First-principles data

According to DFT-r2SCAN, tetragonal GaLiTe2 (P-4m2) has a volume of 29.7 A^3/atom.

According to DFT-PBEsol, orthorhombic In2NP (Pmm2) has a volume of 19.8 A^3/atom.

According to GW (G0W0 from r2SCAN), tetragonal ordered Zn0.4Hg0.6Te (I-4m2) has a calculated direct band gap of 0.696 eV.

At the mBEEF level, Ca2LaNbO6 (R-3) shows a volume of 14.6 A^3/atom.